DFT results

Within r²SCAN, AgGaCl$_3$Br (space group P1) (uniaxial ε_[100] = +2%, ε$_⊥$ = 0) is found to have a theoretical lowest direct band-gap energy E$_{dir}$ of 3.695 eV. Within B3PW91, CdI2-type SiS$_2$ (space group P$\bar{3}$m1) is found to have a theoretical lowest direct band-gap energy E$_{dir}$ of 3.281 eV.